Computed values

Within DFT-r2SCAN, B at the Σ19 (331)[1-10] symmetric tilt grain boundary in fcc Cu (one solute atom per 1.11 nm²) (remark: only its sign was checked against measurements) is found to have a Rice-Wang change in the work of separation per solute atom (negative if embrittling) (solute left where the cleavage finds it) of 0.93 eV and a change in the work of separation per area (solute left where the cleavage finds it) of 0.13 J/m².
An O atom (bonded to 1 Ga and 3 Zn; 3.61 Å from the defect) at an O vacancy with one H 2.9 Å away (charge -1; as H on metal; the missing O was bonded to 1 Ga and 2 Zn; the metals nearest to the vacant site are Ga at 1.5 Å, Zn at 1.7 Å, Zn at 1.8 Å, Zn at 2.7 Å and Ga at 3.3 Å) in amorphous oxide with a metal composition of In:Ga:Zn = 1:3:6 was studied in DFT-r2SCAN (remark: such values missed their lab check; a learned potential made the glass; metals trap two of the electrons, and in HSE06 such forms are almost never as stable as charge +1; the sign means little, as η is near 1), where its quadrupole coupling C_Q of ¹⁷O equals 1.30 MHz and its field-gradient asymmetry η equals 0.95.
A neutral Te atom on Si's site in clean Si(001)-(2×1) surface with As as the topmost atomic layer (2.36 nm² cell) was studied in rev-vdW-DF2//r2SCAN+rVV10 (remark: r2SCAN+rVV10 missed its lab check; includes a rearrangement of the surface), where its segregation energy from the ninth atomic layer to the third atomic layer (under a dimer row) (negative if favourable) equals -0.10 eV and its segregation energy from the ninth atomic layer to the fourth atomic layer (between the dimer rows) (negative if favourable) equals -0.22 eV.
the elementary step Al(acac)(CH₃)₂* → Al(acac)(CH₃)* + CH₃* on the molybdenum (111) surface (acac: acetylacetonate) was studied in harmonic transition-state theory on r2SCAN+rVV10//rev-vdW-DF2 (remark: the same calculation in rev-vdW-DF2 missed its lab check on barriers), where its log10 of the forward rate constant in s⁻¹ (200 °C) equals 5.6, its log10 of the forward rate constant in s⁻¹ (300 °C) equals 7.1 and its log10 of the backward rate constant in s⁻¹ (300 °C, per site at unit coverages) equals 4.1.
An O atom (bonded to H and O, and to Si of the surface) of intact adsorbed H2O2 on clean β-Si₃N₄(0001) slab (coverage 0.67 per nm²) was studied in r2SCAN ΔSCF on r2SCAN+rVV10 geometries (remark: not checked against measurements; the surface is metastable, as it has a lower form; at best metastable, as a reacted form is lower; less sure, as electrons probably drifted into a level that the hole pulls down), where its core-level O 1s binding-energy shift (relative to O bonded to H and O in gaseous H2O2) equals 0.17 eV and its final-state (screening) part of the O 1s shift (relative to O bonded to H and O in gaseous H2O2) equals -2.80 eV.
Within RPBE on rescaled rev-vdW-DF2 geometries, B migration toward the surface in a ferromagnetic Ni(111) slab (2.1 B atoms/nm², from its most stable site 2.15 to 4.3 Å deep to that up to 2.15 Å deep) (remark: not checked against measurements) is found to have an overall barrier (without zero-point energy) of 1.42 eV.
Within PBEsol on HSE06 geometries, the magnesium–vacancy complex (Mg_Ti–V_O) in rutile TiO₂ (P4₂/mnm, No. 136) (charge +1, spin 1/2, about C1 symmetry, nucleus: Ti with 6 O at 1.87 to 2.10 Å, 4.54 Å from the atom with the most spin, mean of 2 alike) (remark: this charge is never the stable one) is found to have an isotropic ⁴⁷Ti hyperfine coupling a of 0.00 MHz, an axial ⁴⁷Ti hyperfine coupling b (A∥ = a + 2b) of -0.24 MHz, a quadrupole coupling eQVzz/h of ⁴⁷Ti of -17.7 MHz and a net spin on the atom (in its Voronoi cell) of -0.001 electrons.
Within HSE06 on r2SCAN geometries, an O atom (bonded to 4 In; to 3 In without the defect; 3.75 Å from the defect) at interstitial H (charge -1; as a hydroxyl; nearest metals In at 2.6 Å, In at 2.6 Å, In at 2.6 Å, Ga at 2.7 Å and Zn at 2.9 Å) in amorphous oxide with a metal composition of In:Ga:Zn = 5:1:6 (remark: such values missed their lab check; a learned potential made the glass; it may ionize in a larger cell; metals trap two of the electrons, and in HSE06 such forms are almost never as stable as charge +1; includes a lasting rearrangement of the glass) is found to have a quadrupole coupling C_Q of ¹⁷O of 2.90 MHz.
gaseous V(CF3)Cl3 (name: trichloro(trifluoromethyl)vanadium) was studied in binary-encounter-Bethe (BEB) theory on Hartree-Fock orbitals with an ωB97M-V threshold (remark: not checked against measurements), where its total electron-impact ionization cross section at 10 eV equals 0.00315 Å², its total electron-impact ionization cross section at 12 eV equals 0.0560 Å² and its total electron-impact ionization cross section at 15 eV equals 0.780 Å².
The band of the symmetric Rh-N stretch of N bonded to two C and two Rh (mixed with the motion of the slab's own bonds; one mode per cell) at the reacting site before the step NMe2* + H* → HNMe2 (earlier: HNMe2 dissociates at a bond to H) on pristine Rh(111) slab (1.0 nm² cell) was studied in DFT-PBEsol (remark: not checked against measurements), where its infrared intensity (per cell, field normal to the surface) equals 1.1 km/mol.
the gas-phase reaction MoCp2 + Si(OH)2(OSiH3)2 → MoH(OSi(OH)(OSiH3)2)Cp2 (second reactant: a molecular model of a geminal silanol; surface modeled: silica) was studied in ωB97X-D3(BJ), where its activation entropy at 298 K and 1 bar (from separated reactants, triplet path) equals -206.8 J/(mol K) and its zero-point contribution to the activation enthalpy (from separated reactants, triplet path) equals -0.8 kJ/mol.
The lanthanum–scandium complex (La_Hf–Sc_Hf) in baddeleyite-type HfO₂ (charge -1, spin 1/2, about C1 symmetry, nucleus: O with 1 Sc at 2.04 Å, 1 Hf at 2.07 Å, 1 O at 2.11 Å and 1 La at 2.35 Å, with the most spin) was studied in DFT-HSE06 (remark: this charge is never the stable one), where its principal ¹⁷O hyperfine value (smallest in size) equals 19.2 MHz, its principal ¹⁷O hyperfine value (middle in size) equals 20.4 MHz, its principal ¹⁷O hyperfine value (largest in size) equals -222 MHz and its core-polarization part of the isotropic ¹⁷O hyperfine coupling equals 69.3 MHz.